amorphous Ga-Zn oxide (Ga:Zn = 1:2), O atom (bonded to 2 Ga and 2 Zn; to 1 Ga and 2 Zn without the defect; 2.73 Å from the defect) at an O vacancy holding two H (charge 0; as two H on metals; the missing O was bonded to 2 Ga and 1 Zn; nearest metals Ga at 1.8 Å, Zn at 2.0 Å, Zn at 2.5 Å, Zn at 2.6 Å and Zn at 3.5 Å)
functional: r2SCAN
remark: such values missed their lab check; a learned potential made the glass; includes a lasting rearrangement of the glass
nuclear quadrupole coupling constant C_Q of ¹⁷O: -2.48 MHz
asymmetry η_Q of the quadrupole coupling tensor: 0.83

decomposition of surface-bound C₂H₄ to 2 surface-bound CH₂ fragments on the Cu(111) facet
functional: rev-vdW-DF2
remark: not checked against measurements
surface reaction energy ΔE, each adsorbate in its own cell: 1.70 eV

non-crystalline InGaZnO₄, O atom (bonded to 1 In, 1 Ga and 1 Zn; 1.75 Å from the defect) at an O vacancy holding two H (charge 0; as one H on metal and a hydroxyl; the missing O was bonded to 3 In; nearest metals In at 2.0 Å, In at 2.1 Å, In at 2.3 Å, Zn at 3.0 Å and Zn at 3.2 Å)
functional: r2SCAN
remark: not checked against measurements; a learned potential made the glass; it may ionize in a larger cell; includes a lasting rearrangement of the glass; with the core hole its sign may differ
ΔE_B(O 1s, initial state) with respect to the pristine-film O average: 0.16 eV
initial-state contribution to the O 1s binding energy shift, referenced to the same atom with no defect present: 0.64 eV

amorphous Al₂O₃/amorphous InGaZnO₄ heterostructure, Ga atom (bonded to 4 O at 1.83 to 1.89 Å; 2.6 Å from the defect's centre; 0.8 Å into the amorphous InGaZnO4 from the interface) at an O vacancy with added 2 H (charge +4; 1.8 Å into the amorphous InGaZnO4 from the interface) in a stack
functional: HSE06
remark: one small model of the interface; includes a wider rearrangement of the stack; atoms move off their sites; the passivant doesn't stay bonded at the defect; the defect has rebonded away from its first site
IAO atomic charge of gallium in the electronic ground state: 1.14 e

A-type lanthanum oxide, Cr on the La site, most stable geometry for each charge state
functional: HSE06
remark: the supercell may bias an open shell's anisotropy; not checked against measurements
change in charged-state formation energy at E_F = VBM, q = -1, hydrostatic ΔV/V = -1.5%: -34 meV
change in charged-state formation energy at E_F = VBM, q = -1, hydrostatic ΔV/V = +1.5%: 18 meV
strain-induced shift in formation energy under -2% in-plane biaxial strain on (001), q = -1, E_F = E_VBM: 16 meV
strain-induced shift in formation energy under +2% in-plane biaxial strain on (001), q = -1, E_F = E_VBM: -238 meV
formation enthalpy change of the defect in charge state -1 with uniaxial loading along [100] to -1% strain, preferred orientation, Fermi energy at the valence-band edge: -52 meV
formation enthalpy change of the defect in charge state -1 with uniaxial loading along [100] to +1% strain, preferred orientation, Fermi energy at the valence-band edge: -78 meV

amorphous In-Ga-Zn oxide (In:Ga:Zn = 2:1:3), O atom (bonded to 1 In and 3 Zn at 1.90 to 2.16 Å), defect-free, quenched sample 2
functional: r2SCAN with semicore states
remark: such values missed their lab check; a learned potential made the glass
nuclear quadrupole coupling constant C_Q of ¹⁷O: 3.35 MHz

O interstitial in 3:1:2 (In:Ga:Zn) amorphous In-Ga-Zn oxide, site-averaged, E_F at the CBM, relative to ½O₂
functional: DD-PBE0
remark: a learned potential made the glass; not checked against measurements, and a related check on crystals missed
formation energy of the defect in the 0 charge state: 0.90 eV
formation energy of the defect in the -2 charge state: -1.20 eV

single Mn atom on freestanding pristine monolayer 1T-ZrS₂, relaxed adsorption geometry
functional: r2SCAN+rVV10
remark: this method missed its lab check
magnitude of z relative to the sheet midplane: 2.26 Å